DFT results

When F in place of O in the a-HfO2 stack between TiN(001) electrodes (distance to the outermost electrode plane 2.0 Å, interface 1, neighbours: 2 Hf, 1 Ti, sheet density 8.6×10¹³ cm⁻²) is calculated with DFT-r2SCAN (remark: one site in one model; not checked against measurements), the ΔEf at the gate-electrode Fermi level, F2 and O2 molecules as references is 0.55 eV.